LC-ωPBE-D3(BJ)/SMD//B3LYP-D4 with no outer waters gives the aqueous conversion of [Ba(C4H5O6)(H2O)8]⁺ (tricapped trigonal prismatic, singlet, ligand bound by 1 carboxyl O, protonated at alcohol O ×2 and carboxyl O) to [Ba(C4H5O6)(H2O)7]⁺ (dodecahedral, singlet, ligand bound by 1 carboxyl O, protonated at alcohol O ×2 and carboxyl O) (balanced by liquid water; ligand, in any protonation state: L-tartrate) (remark: not checked against measurements) a standard free energy change ΔG° at 25 °C of -2.2 kJ/mol.